r2SCAN+rVV10 run on β-Si₃N₄(0001) surface with 6.0 NH₂ and 6.0 NH groups per nm², surface N atom (bonded to H and Si, and to Si of the adsorbate; donating an H bond to N; level with the adsorbate-free surface's top heavy atom) beside the adsorbed product of the step N-SiH3* + H → N-SiH2* + H2 (earlier: SiH3(NiPr2) binds at N-H and loses NiPr2 as HNiPr2), adsorbed at an areal density of 0.67/nm² (remark: the product may have lower forms) finished: bond length N-H = 1.02 Å, bond length N-Si = 1.73 Å, bond length N-Si (to the adsorbate) = 1.71 Å, hydrogen-bond length from H to its acceptor (donated to N) = 2.01 Å